Calculated properties

- amorphous Sb₃₆Te₂₆Ge₂₄S₁₄: r²SCAN with HSE06's shift (remark: a learned potential made the glass; this method failed a lab check: Tauc gap, between like materials) calculated Tauc gap 0.536 eV